formula, space group, case, theory, result, observed
Pd2Pt2GeSi3, "Pm, #6", "neutral V_Pd defect (next to 2 Ge, 4 Pt and 4 Si), 32-atom cell", PBE, electronic density of states near the Fermi level (within about 0.4 eV) 0.283 states/eV per atom, -
Al, Fm-3m, "(111) surface, 4.7 Å film", PBE, E_surf 0.82 J/m², "Al (fcc, Fm-3m): mean surface energy = 1.169 J/m² (polycrystal, ultrasonic measurement)"
Ti4NiPt3Si4, "P-43m, #215", -, PBE, bulk modulus 163 GPa, -
CsLiCl2, P4/nmm, -, PBEsol, average high-frequency dielectric constant 2.753; polarization-averaged long-wavelength refractive index 1.659; n_e − n_o -0.023, -
hafnium zirconate, "I4_1/a, #88", "(110) facet, 7.1 Å film", LDA, valence band maximum below the vacuum level 6.08 eV, -
HfW2TiO8, "Cmmm, #65", "(010) facet, 10.3 Å film", revPBE, electron work function 4.50 eV, -
CaCd3F8, "Pm-3m, #221", -, LDA, CaF2–CdF2 mixing energy (Fm-3m endmembers as reference) -6.497 meV/atom, -
ZrVS4, -, free-standing 2D crystal, MACE-MPA-0 (machine-learned potential), average in-plane Young's modulus Y_2D 67.40 N/m, -